Calculated properties

crystal & space group & case & functional & average nearest-neighbor distance [Å] & ⟨d⟩ from the W site to its 6 NNs [Å] \\
\hline
W3Zr4N7 & C2/m, monoclinic & in the unit cell of Zr4Nb3N7 & GGA-PBEsol & 2.163 & 2.254 \\